Simulation summary

Task: estimate the HSE06 with spin-orbit coupling where it matters, at 300 K result for half-Heusler ScAuSn (F-43m).
Answer: HSE06 density-of-states hole mass m_dh 0.81 m_0

Task: estimate the HSE06 with spin-orbit coupling where it matters, at 300 K result for BSb (F-43m).
Answer: HSE06 density-of-states hole mass m_dh 0.51 m_0

Q: What does HSE06 with spin-orbit coupling where it matters, at 300 K give for tetragonal copper(I) azide (I41/amd)?
A: The HSE06 density-of-states hole mass m_dh is 1.29 m_0.

Q: What does HSE06 with spin-orbit coupling where it matters, at 300 K give for tetragonal AgZn2GaSe4 (I-42m)?
A: The HSE06 density-of-states hole mass m_dh is 0.80 m_0.

Q: What does HSE06 with spin-orbit coupling where it matters, at 300 K give for rhombohedral Ge8Te7Se (R3m)?
A: The HSE06 density-of-states hole mass m_dh is 1.00 m_0.

Task: estimate the HSE06 with spin-orbit coupling where it matters, at 300 K result for orthorhombic IrSbS (Pca21).
Answer: HSE06 density-of-states hole mass m_dh 1.55 m_0

Q: What does HSE06 with spin-orbit coupling where it matters, at 300 K give for chalcopyrite silver aluminum telluride?
A: The HSE06 density-of-states hole mass m_dh is 0.47 m_0.

Q: What does HSE06 with spin-orbit coupling where it matters, at 300 K give for FeSi-type ruthenium monosilicide (P213)?
A: The HSE06 density-of-states hole mass m_dh is 2.61 m_0.